{"formula": "La2AuZnSi2", "sg": "P-6m2", "case": "(11-20) surface, 10.6 Å film", "xc": "DFT-r2SCAN", "DOS near EF (about ±0.2 eV) [states/eV per atom]": 0.605}
{"formula": "Rb2PdH4", "sg": "P4_2/mnm", "case": "Sb replacing Pd (Sb(Pd)), 1 of 8 replaced", "xc": "DFT-r2SCAN", "total magnetization of the cell [μ_B]": 1, "largest local magnetic moment (spin contribution) [μ_B]": 0.082}
{"formula": "rock-salt ZrN", "case": "Y replacing Zr (Y(Zr)), 1 of 16 replaced", "xc": "r²SCAN+D3(BJ)-ATM", "remark": "doubtful", "energy of substitution [eV]": -0.03}
{"formula": "Y2Pt2In", "sg": "P4/mbm", "case": "(100) surface, 15.4 Å film", "xc": "DFT-PBEsol", "remark": "doubtful", "DOS near EF (about ±0.2 eV) [states/eV per atom]": 0.597}
{"formula": "Ba4Ca5", "sg": "I4/mmm", "case": "neutral Ca vacancy (V(Ca)) (next to 6 Ba and 6 Ca), Ca-rich environment, 27 atoms per supercell", "xc": "DFT (LDA)", "remark": "doubtful: it includes the strain energy of another functional's geometry", "formation energy E_f [eV]": 1.57}
{"formula": "MgCd2ZnSe4", "sg": "Pm", "case": "neutral H in an interstitial position (H(i)), periodic cell with 32 atoms", "xc": "DFT-r2SCAN", "total magnetization of the cell [μ_B]": 1, "largest local magnetic moment (spin contribution) [μ_B]": 0.158}
{"formula": "Y2CrAgC", "sg": "P4/mmm", "case": "neutral Ag vacancy (V(Ag)), periodic cell with 30 atoms", "xc": "PBEsol+DMFT", "highest long-lived on-site d-electron moment in the paramagnetic (PM) phase [μ_B]": 2.617, "maximum short-time (τ = 0) d-shell moment [μ_B]": 3.048}
{"formula": "InGa2AlP4(11-20) surface", "sg": "P3m1", "case": "film 5.9 angstroms in thickness", "xc": "DFT-PBEsol", "computed min. direct gap [eV]": 1.099}
{"formula": "SnPtTe2S2", "sg": "P-1", "xc": "rev-vdW-DF2", "formation energy from the elements [eV/atom]": -0.34}
{"formula": "AgZn2GaS4", "case": "slab model of the (100) surface, thickness ≈ 11 Å, indexed as {110} in the underlying tetragonal cell, Se substituted for the outermost S", "xc": "DFT-r2SCAN", "computed Eg [eV]": 1.56}
{"formula": "Ta5Ti6NbAl12", "sg": "I4/mmm", "xc": "PET-OMAD-S (machine-learned potential)", "formation energy from the elements [eV/atom]": -0.32}
{"formula": "Co3Al4(0001) surface", "sg": "R-3m", "case": "film 19.2 angstroms in thickness", "xc": "PET-OMat-S (machine-learned potential)", "surface energy per unit area [J m-2]": 1.55}
{"formula": "Cd4MnS4Se", "sg": "I-4", "case": "(100) surface, 4.6 Å film", "xc": "HISS", "electron affinity [eV]": 4.39}
{"formula": "TaRh6Pt5(010) surface", "sg": "Cmmm", "case": "film 11.6 angstroms in thickness", "xc": "mBEEF", "remark": "doubtful: it includes the strain energy of another functional's geometry", "surface energy per unit area [J m-2]": 2.05}
{"formula": "ordered Cd0.5Hg0.5O", "sg": "Pmmn", "xc": "PBEsol+D3(BJ)", "remark": "doubtful: it includes the strain energy of another functional's geometry", "energy relative to the composition-weighted average of HgO and CdO in their Pnma forms [meV/atom]": 67.29}
{"formula": "NaCu3ZrSe2S2", "sg": "Cmm2", "xc": "DFT-r2SCAN", "conduction-band effective mass [m_0]": 0.34}
{"formula": "IrPt4Ni5(101) surface", "sg": "P4/mmm", "case": "film 10.6 angstroms in thickness", "xc": "DFT-r2SCAN", "electron work function [eV]": 4.67}
{"formula": "VPd2(100) surface", "sg": "Immm", "case": "film 9.4 angstroms in thickness", "xc": "HISS", "computed Eg [eV]": 0.00}
{"formula": "Zr2NiSi3", "sg": "Fmmm", "case": "neutral Si vacancy (site 2 of 2), 24-atom cell, from the pure elements", "xc": "PET-OMat-S (machine-learned potential)", "formation energy E_f [eV]": 1.56}
{"formula": "Si7C", "sg": "Pm", "case": "Mg replacing Si (Mg(Si)) (site 2 of 7), 1 of 28 replaced", "xc": "HISS", "DOS near EF (about ±0.4 eV) [states/eV per atom]": 0.068}
{"formula": "MoReS2Te2", "sg": "Imm2", "case": "(110) surface, 15.0 Å film", "xc": "DFT-PBEsol", "computed Eg [eV]": 0.00}
{"formula": "CoSb2O6", "sg": "P-31m", "case": "neutral Sb vacancy (V(Sb)), periodic cell with 27 atoms", "xc": "PBEsol+SOC", "remark": "not the ground state; doubtful: the moment doesn't fit the electron count, so bands are partly filled on this k-mesh", "total magnetization of the cell [μ_B]": 10.43, "largest local magnetic moment (spin contribution) [μ_B]": 2.330, "max. abs. orbital moment on a single atom [μ_B]": 0.103}
{"formula": "Ba2PbB6O12", "sg": "R-3", "case": "Rb replacing Ba (Rb(Ba)), 1 of 4 replaced", "xc": "DFT-PBEsol", "computed largest energy gap near the Fermi level [eV]": 3.524, "computed ε(lowest unoccupied) − ε(highest occupied) [eV]": 0.110}
{"formula": "Tl2LiMnH6", "sg": "P-3m1", "xc": "DFT-r2SCAN", "bulk modulus [GPa]": 20}
{"formula": "GaAl2C", "sg": "P6_3/mmc", "xc": "MACE-MPA-0 (machine-learned potential)", "remark": "without LO-TO splitting", "top zone-centre optical mode [cm^-1]": 492}
{"formula": "2H-GaAs", "case": "Rh replacing Ga (Rh(Ga)), 1 of 24 replaced", "xc": "DFT-r2SCAN", "energy of substitution [eV]": 1.85}
{"formula": "Cu8Al", "case": "slab model of the (100) surface, approximately 8 Å thick, {110} in cubic notation, with silver replacing the outermost copper", "xc": "HSEsol", "electron work function [eV]": 4.20}
{"formula": "ordered Mg0.5Cd0.5S", "sg": "P3m1", "xc": "DFT-HSE06", "computed largest energy gap near the Fermi level [eV]": 2.913, "computed ε(lowest unoccupied) − ε(highest occupied) [eV]": 2.913}
{"formula": "SrZnO2(11-20) surface", "sg": "R-3m", "case": "film 5.7 angstroms in thickness", "xc": "vdW-DF-cx", "surface energy per unit area [J m-2]": 0.85}
{"formula": "HfZrMoO6", "sg": "Cm", "xc": "vdW-DF-C09", "largest local magnetic moment (spin contribution) [μ_B]": 1.570}
{"formula": "LiZrRhSn(110) surface", "sg": "F-43m", "case": "film 9.0 angstroms in thickness", "xc": "DFT-PBEsol", "electron work function [eV]": 3.34}
{"formula": "HgP2(001) surface", "sg": "P4_32_12", "case": "film 9.8 angstroms in thickness", "xc": "HSEsol", "computed min. direct gap [eV]": 2.016}